crystal; symmetry; case; method; remark; result
Rh; Fm3̄m; pulled along [111] under a steady isostatic pressure of 4 GPa, otherwise free to deform, stress and strain zeroed after pressurization; RPBE; -; "true tensile stress (at 1% tensile strain) 4.38 GPa; true tensile stress (at 2.5% tensile strain) 10.4 GPa; true tensile stress (at 5% tensile strain) 18.8 GPa; true tensile stress (at 7.5% tensile strain) 25.4 GPa"
TiAl; P4/mmm; L10 structure, in tension along [101], other stresses relaxed; DFT-PBEsol; -; "true tensile stress (at 13.6% tensile strain) 13.0 GPa; true tensile stress (at 15% tensile strain) 12.9 GPa; true tensile stress (at 17.5% tensile strain) 10.9 GPa"
NbAl3; I4/mmm; D022 structure, in uniaxial strain normal to (110), lateral lattice held; RPBE; -; "true tensile stress (at 18% tensile strain) 23.9 GPa; true tensile stress (at 21% tensile strain) 24.4 GPa; true tensile stress (at 24% tensile strain) 24.3 GPa; true tensile stress (at 27% tensile strain) 23.7 GPa"
NaCl; Fm3̄m; under [111] uniaxial tensile stress; RPBE; -; "true tensile stress (at 1% tensile strain) 0.30 GPa; true tensile stress (at 2.5% tensile strain) 0.76 GPa; true tensile stress (at 5% tensile strain) 1.55 GPa; true tensile stress (at 7.5% tensile strain) 2.34 GPa; true tensile stress (at 10% tensile strain) 3.13 GPa; true tensile stress (at 12.5% tensile strain) 3.90 GPa"
CoAl; Pm3̄m; strained along the (111) plane normal, no lateral cell relaxation; DFT-r2SCAN; run without spin, though a magnetic state lies lower at the highest stress; "true tensile stress (at 1.2% tensile strain) 4.77 GPa; true tensile stress (at 3% tensile strain) 11.0 GPa; true tensile stress (at 6% tensile strain) 19.4 GPa; true tensile stress (at 9% tensile strain) 25.5 GPa; true tensile stress (at 12% tensile strain) 29.9 GPa; true tensile stress (at 15% tensile strain) 33.0 GPa"
Ge; P6₃/mmc; hexagonal-diamond structure, in tension along [10-10], other stresses relaxed; DFT-PBEsol; -; "true tensile stress (at 15% tensile strain) 12.1 GPa; true tensile stress (at 17.5% tensile strain) 12.5 GPa; true tensile stress (at 18.8% tensile strain) 12.6 GPa; true tensile stress (at 20% tensile strain) 12.5 GPa; true tensile stress (at 20.6% tensile strain) 12.3 GPa; true tensile stress (at 21.2% tensile strain) 11.9 GPa"
Co; P6₃/mmc; strained along the (112̄0) plane normal, no lateral cell relaxation; RPBE; past the first instability in PBEsol; "true tensile stress (at 29.2% tensile strain) 25.0 GPa; true tensile stress (at 30% tensile strain) 25.3 GPa; true tensile stress (at 31.5% tensile strain) 25.8 GPa; true tensile stress (at 33% tensile strain) 26.2 GPa; true tensile stress (at 36% tensile strain) 26.8 GPa; true tensile stress (at 39% tensile strain) 27.2 GPa"
WS2; P63/mmc; 2H polytype, in tension along [10-10], other stresses relaxed; rev-vdW-DF2; -; "true tensile stress (at 1% tensile strain) 2.22 GPa; true tensile stress (at 2.5% tensile strain) 5.32 GPa; true tensile stress (at 5% tensile strain) 9.92 GPa; true tensile stress (at 7.5% tensile strain) 13.8 GPa; true tensile stress (at 10% tensile strain) 17.2 GPa; true tensile stress (at 12.5% tensile strain) 20.0 GPa"
GaN; P6₃mc; ordered alloy with Mg substituting for 1 of 8 Ga atoms, hexagonal wurtzite, P3m1-symmetric Ga₇MgN₈ cell with no net charge, stretched along [0001], free of lateral and shear stress; DFT-PBEsol; -; "true tensile stress (at 14% tensile strain) 31.4 GPa; true tensile stress (at 15% tensile strain) 31.3 GPa; true tensile stress (at 15.6% tensile strain) 30.5 GPa; true tensile stress (at 16.2% tensile strain) 23.3 GPa"
SnS2; P-3m1; 1T polytype, in tension along [2-1-10], other stresses relaxed; rev-vdW-DF2; -; true tensile stress (at 15% tensile strain) 9.05 GPa
Rh₂Si; Pnma; isostructural with Co₂Si, axes chosen so that b < a < c, pulled parallel to [100], only the axial stress nonzero; RPBE; -; "true tensile stress (at 15% tensile strain) 9.25 GPa; true tensile stress (at 17.5% tensile strain) 10.6 GPa; true tensile stress (at 18.8% tensile strain) 11.0 GPa; true tensile stress (at 20% tensile strain) 11.1 GPa; true tensile stress (at 21.2% tensile strain) 10.7 GPa; true tensile stress (at 22.5% tensile strain) 10.2 GPa"
GaSb; F4̄3m; under [210] uniaxial tensile stress; DFT-PBEsol; -; "true tensile stress (at 15% tensile strain) 7.97 GPa; true tensile stress (at 17.5% tensile strain) 8.30 GPa; true tensile stress (at 18.9% tensile strain) 8.42 GPa; true tensile stress (at 20% tensile strain) 8.33 GPa; true tensile stress (at 21.2% tensile strain) 8.14 GPa; true tensile stress (at 22.5% tensile strain) 7.31 GPa"
CdS; F-43m; in tension along [100], other stresses relaxed; DFT-PBEsol; -; "true tensile stress (at 1% tensile strain) 0.29 GPa; true tensile stress (at 2.5% tensile strain) 0.75 GPa; true tensile stress (at 5% tensile strain) 1.61 GPa; true tensile stress (at 7.5% tensile strain) 2.63 GPa; true tensile stress (at 10% tensile strain) 3.74 GPa; true tensile stress (at 12.5% tensile strain) 4.99 GPa"
Ru; P6₃/mmc; ordered alloy with Mn substituting for 1 of 16 Ru atoms, Ru₁₅Mn (P6̄m2), uncharged cell, stretched in the [0001] direction with all other strains free to relax; DFT-r2SCAN; -; "true tensile stress (at 1% tensile strain) 5.15 GPa; true tensile stress (at 2.5% tensile strain) 12.4 GPa; true tensile stress (at 5% tensile strain) 23.3 GPa; true tensile stress (at 7.5% tensile strain) 31.4 GPa; true tensile stress (at 8.8% tensile strain) 33.8 GPa; true tensile stress (at 10% tensile strain) 34.7 GPa"
ScN; Fm3̄m; under [111] uniaxial tensile stress; DFT-r2SCAN; past the first instability in r2SCAN; "true tensile stress (at 10% tensile strain) 40.4 GPa; true tensile stress (at 12.5% tensile strain) 49.3 GPa; true tensile stress (at 15% tensile strain) 57.4 GPa; true tensile stress (at 17.5% tensile strain) 64.7 GPa; true tensile stress (at 20% tensile strain) 71.1 GPa; true tensile stress (at 22.5% tensile strain) 76.7 GPa"
CdTe; F4̄3m; strained along the (110) plane normal, no lateral cell relaxation; RPBE; -; "true tensile stress (at 1.2% tensile strain) 0.59 GPa; true tensile stress (at 3% tensile strain) 1.41 GPa; true tensile stress (at 6% tensile strain) 2.60 GPa; true tensile stress (at 9% tensile strain) 3.53 GPa; true tensile stress (at 12% tensile strain) 4.19 GPa; true tensile stress (at 15% tensile strain) 4.59 GPa"
AlP; F4̄3m; under [100] uniaxial tensile stress; DFT-PBEsol; -; "true tensile stress (at 15% tensile strain) 15.8 GPa; true tensile stress (at 17.5% tensile strain) 18.6 GPa; true tensile stress (at 20% tensile strain) 21.4 GPa; true tensile stress (at 22.5% tensile strain) 24.0 GPa; true tensile stress (at 25% tensile strain) 26.3 GPa; true tensile stress (at 27.5% tensile strain) 28.2 GPa"
AlN; F4̄3m; under [110] uniaxial tensile stress; DFT-PBEsol; -; "true tensile stress (at 1% tensile strain) 3.00 GPa; true tensile stress (at 2.5% tensile strain) 7.14 GPa; true tensile stress (at 5% tensile strain) 13.2 GPa; true tensile stress (at 7.5% tensile strain) 18.1 GPa; true tensile stress (at 10% tensile strain) 22.0 GPa; true tensile stress (at 12.5% tensile strain) 25.0 GPa"
InP; F-43m; ordered alloy with Be on 1 of 8 In sites, neutral In7BeP8 cell of symmetry F-43m, in tension along [111], other stresses relaxed; DFT-PBEsol; -; "true tensile stress (at 1% tensile strain) 0.91 GPa; true tensile stress (at 2.5% tensile strain) 2.27 GPa; true tensile stress (at 5% tensile strain) 4.57 GPa; true tensile stress (at 7.5% tensile strain) 6.84 GPa; true tensile stress (at 10% tensile strain) 8.64 GPa; true tensile stress (at 11.2% tensile strain) 9.09 GPa"
TaC; Fm-3m; in tension along [110], other stresses relaxed; DFT-r2SCAN; past the first instability in r2SCAN; "true tensile stress (at 10% tensile strain) 39.8 GPa; true tensile stress (at 12.5% tensile strain) 45.9 GPa; true tensile stress (at 15% tensile strain) 50.4 GPa; true tensile stress (at 17.5% tensile strain) 53.5 GPa; true tensile stress (at 20% tensile strain) 55.1 GPa; true tensile stress (at 22.5% tensile strain) 56.5 GPa"
W; Im3̄m; ordered alloy with Te substituting for 1 of 16 W atoms, W₁₅Te (Pm-3m), neutral cell, [100] uniaxial tension with lateral and shear stresses relaxed; DFT-PBEsol; -; "true tensile stress (at 13.8% tensile strain) 22.7 GPa; true tensile stress (at 15% tensile strain) 22.6 GPa; true tensile stress (at 15.6% tensile strain) 22.3 GPa; true tensile stress (at 16.2% tensile strain) 21.6 GPa; true tensile stress (at 17.5% tensile strain) 19.8 GPa"
ZrN; Fm3̄m; constant hydrostatic P = −2 GPa, tension ∥ [111], other σ_ij relaxed, σ and ε referenced to the state under P alone; DFT-r2SCAN; past the first instability in r2SCAN; "true tensile stress (at 20% tensile strain) 60.1 GPa; true tensile stress (at 22.5% tensile strain) 66.0 GPa; true tensile stress (at 25% tensile strain) 71.4 GPa; true tensile stress (at 27.5% tensile strain) 76.1 GPa; true tensile stress (at 30% tensile strain) 80.3 GPa; true tensile stress (at 32.5% tensile strain) 83.9 GPa"
BN; P6₃/mmc; layered hexagonal polymorph under tensile loading along [21̄1̄0], other stresses relaxed; r²SCAN+rVV10; -; "true tensile stress (at 1% tensile strain) 8.63 GPa; true tensile stress (at 2.5% tensile strain) 20.8 GPa; true tensile stress (at 5% tensile strain) 39.1 GPa; true tensile stress (at 7.5% tensile strain) 54.8 GPa; true tensile stress (at 10% tensile strain) 68.3 GPa; true tensile stress (at 12.5% tensile strain) 80.0 GPa"
Mo; Im3̄m; ordered alloy with In substituting for 1 of 16 Mo atoms, Mo₁₅In (Pm-3m), neutral cell, [100] uniaxial tension with lateral and shear stresses relaxed; RPBE; -; "true tensile stress (at 1% tensile strain) 2.84 GPa; true tensile stress (at 2.5% tensile strain) 6.77 GPa; true tensile stress (at 5% tensile strain) 12.4 GPa; true tensile stress (at 7.5% tensile strain) 16.9 GPa; true tensile stress (at 10% tensile strain) 19.7 GPa; true tensile stress (at 11.2% tensile strain) 20.3 GPa"
TiN; Fm3̄m; ordered alloy with Al substituting for 1 of 8 Ti atoms, neutral Ti7AlN8 cell of symmetry Fm-3m, in tension along [100], other stresses relaxed; RPBE; -; "true tensile stress (at 15% tensile strain) 27.6 GPa; true tensile stress (at 17.5% tensile strain) 26.8 GPa"
Sb₂Te₃; R3̄m; tetradymite structure, [0001] tension, transverse and shear stresses relaxed; r²SCAN+rVV10; -; "true tensile stress (at 12.5% tensile strain) 1.25 GPa; true tensile stress (at 15% tensile strain) 1.14 GPa"
TiAl₃; I4/mmm; tI8 D0₂₂, stretched along [100] under uniaxial stress; DFT-PBEsol; -; "true tensile stress (at 13.1% tensile strain) 16.8 GPa; true tensile stress (at 13.8% tensile strain) 9.42 GPa; true tensile stress (at 15% tensile strain) 6.70 GPa"
RuSi; Pm3̄m; pulled along [111] under a steady isostatic pressure of 8 GPa, otherwise free to deform, stress and strain zeroed after pressurization; DFT-PBEsol; past the first instability in r2SCAN; "true tensile stress (at 25% tensile strain) 25.8 GPa; true tensile stress (at 27.5% tensile strain) 25.8 GPa; true tensile stress (at 30% tensile strain) 25.8 GPa; true tensile stress (at 32.5% tensile strain) 25.5 GPa; true tensile stress (at 35% tensile strain) 25.4 GPa; true tensile stress (at 37.5% tensile strain) 25.2 GPa"
IrAl3; P63/mmc; Na3As-type structure, in tension along [2-1-10], other stresses relaxed; RPBE; -; "true tensile stress (at 1% tensile strain) 0.75 GPa; true tensile stress (at 2.5% tensile strain) 2.26 GPa"
IrO₂; P4₂/mnm; rutile-type structure, uniaxial tension along [110], other stresses relaxed; DFT-PBEsol; past the first instability in r2SCAN; "true tensile stress (at 15% tensile strain) 36.6 GPa; true tensile stress (at 16.2% tensile strain) 35.9 GPa; true tensile stress (at 17.5% tensile strain) 33.9 GPa"
BeTe; F4̄3m; under [110] uniaxial tensile stress; DFT-PBEsol; -; "true tensile stress (at 30% tensile strain) 12.1 GPa; true tensile stress (at 32.5% tensile strain) 11.9 GPa; true tensile stress (at 35% tensile strain) 11.7 GPa"
Ti₂AlN; P6₃/mmc; MAX phase, uniaxial tension along [0001], all other stress components relaxed; DFT-r2SCAN; -; "true tensile stress (at 15% tensile strain) 28.6 GPa; true tensile stress (at 17.5% tensile strain) 30.3 GPa; true tensile stress (at 20% tensile strain) 30.9 GPa; true tensile stress (at 22.5% tensile strain) 30.6 GPa; true tensile stress (at 25% tensile strain) 29.7 GPa"